First-principles data

crystal  symmetry  case  method  volume [Å³ per atom]
Ba2CoAgC  P4/mmm  at 1.5 GPa  mBEEF  24